Simulation summary

r2SCAN run on rhombohedral intermetallic La₄MgAl₂ (R-3m) finished: plasma frequency = 2.64 eV, v_F,rms = 2.91 ×10⁵ m/s, ρ·λ = 21.9 ×10⁻¹⁶ Ω m², minimum plasma frequency = 2.51 eV, ω_p,max = 2.70 eV, product of bulk resistivity and mean free path (ρ_0λ) along the optimal axis = 20.9 ×10⁻¹⁶ Ω m²